DFT results

We ran LAK ΔSCF on r2SCAN geometries on an In atom (with a share of the trapped electrons; neighbours O at 2.16, 2.16, 2.20 and 2.25 Å; nearest metal Ga at 2.65 Å; 1.69 Å from the defect) at an O vacancy (charge 0; the missing O was bonded to 3 In and 1 Ga; nearest metals In at 1.7 Å, Ga at 1.8 Å, In at 2.4 Å, In at 2.6 Å and Zn at 3.3 Å) in InGaZnO$_{4}$ in a low-density amorphous state at 5.53 g/cm³ (remark: not checked against measurements; a learned potential made the glass) and found that its core-electron binding energy shift ΔCEBE of In 3d from the In mean in the defect-free film is -0.48 eV.